Computed values

InNbTaC (P-3m1) by MACE-MPA-0 (machine-learned potential) → K0 168 GPa
CdAgPS4 (I-4) by PET-OMat-S+D3(BJ) (machine-learned potential) → K0 31 GPa
ZnMnMg (P4/nmm) by PET-OMat-S (machine-learned potential) (remark: doubtful: it relaxed to a cell whose proportions differ from the given one's by over 8%) → K0 57 GPa
Ru3Si2B2 (Cmmm) by PET-MAD-S 1.6 (machine-learned potential) → K0 249 GPa
ordered Ba3Mg0.5Hg0.5 (I4/mmm) by PET-OMat-S (machine-learned potential) → K0 11 GPa
CoPdRhZr (Pmmm) by r2SCAN meta-GGA → K0 183 GPa
RhIrFe6Ti8 (I4/mmm) by r2SCAN meta-GGA (remark: doubtful) → K0 124 GPa
AlMgY2 (P4/mmm) by GGA-PBEsol → K0 55 GPa
TaF4 (I4/mmm) by r2SCAN+rVV10 → K0 60 GPa
Rh2MnMg (Fm-3m) by PET-OMat-S (machine-learned potential) (remark: not the ground state) → K0 140 GPa
Al3CuNi3 (R3m) by SevenNet-0 (machine-learned potential) → K0 147 GPa
Co2Nb2SiGe (P-4m2) by MACE-MPA-0 (machine-learned potential) → K0 197 GPa
Co7Ni2 (Immm) by EAM (force field) → K0 178 GPa
Ni5PdFe2 (Pmmm) by SevenNet-0 (machine-learned potential) → K0 165 GPa
LiNbRhIn (F-43m), on the lattice of LiNbRhAl by GGA-PBEsol → K0 223 GPa
NbCsS2 (P-6m2) by HSE06 hybrid DFT → K0 75 GPa
Zn4HgS3Se2 (Imm2) by PET-OMat-S (machine-learned potential) → K0 60 GPa
FeAgCo4 (Pmm2) by MACE-MPA-0 (machine-learned potential) → K0 150 GPa
ZrCo7 (Fm-3m) by r2SCAN meta-GGA → K0 171 GPa
Zr2NbRh2 (Immm), on the lattice of Zr2NbCo2 by HSE06 hybrid DFT → K0 274 GPa
NiPdFe (Cmcm) by PET-OMat-S (machine-learned potential) → K0 65 GPa
SbSeI (P63mc) by HSE06+D3 → K0 18 GPa
Zn5Ag (P4/mmm) by GGA-PBEsol → K0 96 GPa
Li2ErLaSi2 (P-3m1) by PET-OMat-S (machine-learned potential) → K0 60 GPa